DFT results

Crystal  Space group  Functional  Result
SrCaYBiO6  P21  r2SCAN  density 6.05 g cm⁻³; E$_{compound}$ − E$_{competing}$ phases 3 meV atom⁻¹; cohesive energy per atom 5.40 eV/atom
CrHfB$_{4}$  Cmmm  r2SCAN  density 8.54 g cm⁻³; E$_{compound}$ − E$_{competing}$ phases 21 meV atom⁻¹; cohesive energy per atom 6.46 eV/atom; density of states at the Fermi level 0.24 per eV per atom
SnC$_{2}$O$_{4}$  C2/c  r2SCAN+rVV10  density 3.68 g cm⁻³; E$_{compound}$ − E$_{competing}$ phases 170 meV atom⁻¹; cohesive energy per atom 5.59 eV/atom
CrYTeO$_{6}$  P$\bar{3}$1c  r2SCAN  density 5.49 g cm⁻³; E$_{compound}$ − E$_{competing}$ phases -15 meV atom⁻¹; cohesive energy per atom 5.34 eV/atom